According to r2SCAN+SOC, electrons in the conduction band of CaFe2O4-type magnesium aluminate has an absolute Seebeck coefficient S(T = 600 K) at doping level N = 1e+18 cm⁻³ of -463 μV K⁻¹, an absolute Seebeck coefficient S(T = 600 K) at doping level N = 1e+19 cm⁻³ of -269 μV K⁻¹ and an absolute Seebeck coefficient S(T = 600 K) at doping level N = 1e+20 cm⁻³ of -102 μV K⁻¹.

According to HSE06+SOC, monoclinic GePtSe₄ (space group C2/m) has an intrinsic carrier concentration ni at T = 600 K of 9.6e+15 per cm³ and an intrinsic carrier concentration ni at T = 900 K of 4.3e+17 per cm³.